DFT results

| crystal | symmetry | system | functional | relative coherence contribution to the lattice thermal conductivity at room temperature (BTE, machine-learned potential) [%] | relative contribution of four-phonon processes to the scattering of heat-carrying modes at room temperature, from the Boltzmann transport equation with a machine-learned potential [%] | phonon mean free path at 50% cumulative lattice thermal conductivity at room temperature (BTE, machine-learning potential) [nm] | a-axis lattice thermal conductivity at room temperature (BTE, machine-learned potential) [W/m·K] | BTE-calculated LTC along the b axis at room temperature using a machine-learning force field (MLFF) [W/m·K] | lattice contribution to the c-axis thermal conductivity at room temperature from Boltzmann transport theory with a machine learning potential (MLP) [W/m·K] |
|---|---|---|---|---|---|---|---|---|---|
| tetragonal Cu$_2$YO$_4$ | No. 88 | temperature: 300 | Boltzmann equation in PET-OMat, on a structure that the potential relaxed and DFT didn't | 3.96 | 3.8 | 42.9 | 10.92 | 10.92 | 11.49 |